Computed values

Compound & Space group & System & Theory & Result \\
\hline
HgSeTeZn & #25 & -0.5% biaxial strain in the (100) plane & PBE & d$_{max}$ from Se to its first coordination shell 2.719 Å; out-of-plane strain ε$_⊥$ for the (100) orientation 0.413 % \\
Ge$_2$SSe$_2$Sn$_2$Te & #6 & at 1.5 GPa & rev-vdW-DF2 & d$_{max}$ from Se to its first coordination shell 2.806 Å; ΔV/V$_0$ -4.466 % \\
Se$_{10}$Sn$_3$Zr$_2$ & #12 & +2% biaxial strain in the (100) plane & PBE+D3(BJ) & d$_{max}$ from Se to its first coordination shell 2.786 Å; out-of-plane strain ε$_⊥$ for the (100) orientation -1.993 % \\
zinc selenite & #61 & - & PBEsol & d$_{max}$ from Se to its first coordination shell 1.758 Å \\
lead selenide & #63 & at 1 GPa & rev-vdW-DF2 & d$_{max}$ from Se to its first coordination shell 3.078 Å; ΔV/V$_0$ -2.619 % \\
ordered AlSe$_{0.5}$S$_{0.5}$ & #31 & -0.5% uniaxial strain along [001] & PBE & d$_{max}$ from Se to its first coordination shell 2.477 Å; mean ε$_{trans}$ 0.223 % \\
PdPtSe$_4$ & #14 & at 2 GPa & rev-vdW-DF2 & d$_{max}$ from Se to its first coordination shell 2.521 Å; ΔV/V$_0$ -9.498 % \\
NbWMo2Se8 & Imm2 & -1.5% biaxial strain in the (010) plane & PBE+D3(BJ) & d$_{max}$ from Se to its first coordination shell 2.571 Å; out-of-plane strain ε$_⊥$ for the (010) orientation 0.591 % \\